Calculations on Ti at the coincidence interface of Ru(0001) with Al-terminated α-Al2O3(0001) (areal solute density 1/0.76 nm⁻², commensurate 3:1 surface cells, θ = 30°, ε(Al2O3) = -1.6%, -1.6%) with RPBE (remark: the same calculation in r2SCAN missed its lab check; an idealized interface, with no sites tried inside the Al2O3; the cell's two interfaces act on each other across the thin layer) yield a Rice-Wang change in the work of separation per solute atom (negative if embrittling) (solute on the Ru fracture surface) of 0.22 eV.

With PBEsol, we obtain for S on the Ni site at the (101) twin boundary in MnP-type NiSi (1 solute atom per 1.01 nm²) (remark: not checked against measurements; the fracture surfaces are metastable) a Rice-Wang change in the work of separation per solute atom (negative if embrittling) (solute at its most stable site on either fracture surface) of -2.22 eV.